## KZrF5 (Immm), (001) surface, 13.7 Å film
PBEsol results
EA: 3.43 eV